Calculated properties

- the gas-phase dissociative electron attachment e⁻ + InFBr2 → InBr2⁻ + F: B2GP-PLYP-D3(BJ)//ωB97X-D3(BJ) (remark: not checked against measurements) thermochemical threshold energy at 0 K 1.06 eV
- the gas-phase dissociative electron attachment e⁻ + IrCp(CO)(OH2) → Ir(CO)(OH2)⁻ + Cp: B2GP-PLYP-D3(BJ)//ωB97X-D3(BJ) (remark: not checked against measurements) thermochemical threshold energy at 0 K 1.87 eV
- gas-phase EI fragmentation pathway HfHF2 + e⁻ → HfF2 + H⁺ + 2e⁻: ωB97M-V//ωB97X-D3(BJ) (remark: not checked against measurements; the spin-orbit correction may lower a closed shell slightly too much) thermochemical threshold energy at 0 K 16.34 eV
- electron-impact dissociative attachment of ZrOBr2 gas forming ZrBr2 and O⁻: ωB97M-V//ωB97X-D3(BJ) (remark: not checked against measurements) thermochemical threshold energy at 0 K 6.09 eV
- Sc(SiH3)2⁻ formation through loss of neutral SiH3 in DEA to gaseous Sc(SiH3)3: r2SCAN-D4//ωB97X-D3(BJ) (remark: not checked against measurements; a ground state's spin is unsure) thermochemical threshold energy at 0 K 0.71 eV
- gas-phase dissociative ionization e⁻ + TeH(OEt) → TeH⁺ + OEt + 2 e⁻: B2GP-PLYP-D3(BJ)//ωB97X-D3(BJ) (remark: not checked against measurements; a structure keeps a stray imaginary mode) thermochemical threshold energy at 0 K 11.01 eV
- Hf(OH)2⁻ formation through loss of neutral OH in DEA to gaseous Hf(OH)3: ωB97M-V//ωB97X-D3(BJ) (remark: not checked against measurements) thermochemical threshold energy at 0 K 5.23 eV
- gas-phase dissociative electron attachment e⁻ + HfMeCl2 → HfMeCl⁻ + Cl: CCSD(T)//ωB97X-D3(BJ) (remark: not checked against measurements) thermochemical threshold energy at 0 K 4.31 eV
- the gas-phase dissociative ionization e⁻ + C2H3 → CH2⁺ + CH + 2 e⁻, parent molecule: vinyl radical: CCSD(T)//ωB97X-D3(BJ) (remark: not checked against measurements) thermochemical threshold energy at 0 K 17.33 eV
- gas-phase dissociative electron attachment e⁻ + SnH2(OMe2) → SnH(OMe2) + H⁻: r2SCAN-D4//ωB97X-D3(BJ) (remark: not checked against measurements) thermochemical threshold energy at 0 K 2.00 eV
- reaction Cu(CO)(g) + e⁻ → Cu(g) + CO⁺(g) + 2e⁻: ωB97M-V//ωB97X-D3(BJ) (remark: not checked against measurements) thermochemical threshold energy at 0 K 14.54 eV
- gas-phase dissociative ionization e⁻ + Al(NMe2)3 → Al(NMe2)2⁺ + NMe2 + 2 e⁻: r2SCAN-D4//ωB97X-D3(BJ) (remark: not checked against measurements) thermochemical threshold energy at 0 K 10.06 eV
- electron-impact dissociative attachment of CClBr2I gas forming CBr2I and Cl⁻: ωB97M-V//ωB97X-D3(BJ) (remark: not checked against measurements) thermochemical threshold energy at 0 K -0.67 eV
- gas-phase dissociative electron attachment e⁻ + SiH(OMe)3 → Si(OMe)3 + H⁻: CCSD(T)//ωB97X-D3(BJ) (remark: not checked against measurements) thermochemical threshold energy at 0 K 3.43 eV
- gas-phase ion-pair formation e⁻ + SiMe2(NMe2) → SiMe2⁺ + NMe2⁻ + e⁻: r2SCAN-D4//ωB97X-D3(BJ) (remark: not checked against measurements) thermochemical threshold energy at 0 K 10.06 eV
- the gas-phase dissociative ionization e⁻ + GeF4(NHMe2) → GeF3(NHMe2) + F⁺ + 2 e⁻: ωB97M-V//ωB97X-D3(BJ) (remark: not checked against measurements) thermochemical threshold energy at 0 K 22.71 eV
- gas-phase dissociative electron attachment e⁻ + TiCpF2 → TiCpF⁻ + F: PBE0-D3(BJ)//ωB97X-D3(BJ) (remark: not checked against measurements; a ground state's spin is unsure) thermochemical threshold energy at 0 K 5.52 eV
- gas-phase electron–WCl2Br collision process yielding the WCl2⁺ fragment ion, a neutral Br atom and 2 free electrons: CCSD(T)//ωB97X-D3(BJ) (remark: not checked against measurements) thermochemical threshold energy at 0 K 11.73 eV
- the gas-phase dissociative electron attachment e⁻ + HfCl4(NH3) → HfCl3(NH3)⁻ + Cl: r2SCAN-D4//ωB97X-D3(BJ) (remark: not checked against measurements) thermochemical threshold energy at 0 K 4.41 eV
- the gas-phase dissociative electron attachment e⁻ + AsH2Ph → AsH2 + Ph⁻: r2SCAN-D4//ωB97X-D3(BJ) (remark: not checked against measurements) thermochemical threshold energy at 0 K 2.02 eV
- gas-phase ion-pair formation e⁻ + TaMe4 → TaMe3⁺ + CH3⁻ + e⁻: CCSD(T)//ωB97X-D3(BJ) (remark: not checked against measurements; a structure keeps a stray imaginary mode) thermochemical threshold energy at 0 K 9.21 eV
- CH2⁻ formation through loss of neutral SH in DEA to gaseous CH2SH, parent molecule: sulfanylmethyl radical: B2GP-PLYP-D3(BJ)//ωB97X-D3(BJ) (remark: not checked against measurements) thermochemical threshold energy at 0 K 3.20 eV
- gas-phase DEA reaction CHF2CF2 + e⁻ → CHF2CF⁻ + F, parent molecule: 1,1,2,2-tetrafluoroethyl radical: B2GP-PLYP-D3(BJ)//ωB97X-D3(BJ) (remark: not checked against measurements) thermochemical threshold energy at 0 K 3.28 eV
- the gas-phase dissociative electron attachment e⁻ + BaBr → Ba + Br⁻: B2GP-PLYP-D3(BJ)//ωB97X-D3(BJ) (remark: not checked against measurements) thermochemical threshold energy at 0 K 0.93 eV
- gas-phase ion-pair dissociation e⁻ + FeO(OH)2 → Fe(OH)2⁺ + O⁻ + e⁻: ωB97M-V//ωB97X-D3(BJ) (remark: not checked against measurements; unsure, as CCSD(T) disagrees; the double hybrid and the other functionals disagree) thermochemical threshold energy at 0 K 10.19 eV
- gas-phase dissociative electron attachment e⁻ + InCl2(OtBu) → InCl2⁻ + OtBu: PBE0-D3(BJ)//ωB97X-D3(BJ) (remark: not checked against measurements) thermochemical threshold energy at 0 K -0.37 eV
- gas-phase DEA reaction TiClBr3 + e⁻ → TiClBr2⁻ + Br: ωB97M-V//ωB97X-D3(BJ) (remark: not checked against measurements; unsure, as CCSD(T) disagrees) thermochemical threshold energy at 0 K 0.47 eV
- gas-phase ion-pair formation e⁻ + BH2(OMe) → BH2⁺ + OCH3⁻ + e⁻: r2SCAN-D4//ωB97X-D3(BJ) (remark: not checked against measurements) thermochemical threshold energy at 0 K 12.83 eV
- gas-phase ion-pair formation e⁻ + SnMeCl → SnMe⁺ + Cl⁻ + e⁻: CCSD(T)//ωB97X-D3(BJ) (remark: not checked against measurements) thermochemical threshold energy at 0 K 7.22 eV
- gas-phase dissociative electron attachment e⁻ + HNMe2 → NMe2 + H⁻, parent molecule: dimethylamine: ωB97M-V//ωB97X-D3(BJ) (remark: not checked against measurements) thermochemical threshold energy at 0 K 3.16 eV
- the gas-phase dissociative electron attachment e⁻ + PdCl2(PMe3) → PdCl2⁻ + PMe3: ωB97M-V//ωB97X-D3(BJ) (remark: not checked against measurements; far from the other functionals) thermochemical threshold energy at 0 K -1.18 eV
- the gas-phase dissociative electron attachment e⁻ + GaH2 → GaH + H⁻: CCSD(T)//ωB97X-D3(BJ) (remark: not checked against measurements) thermochemical threshold energy at 0 K 0.91 eV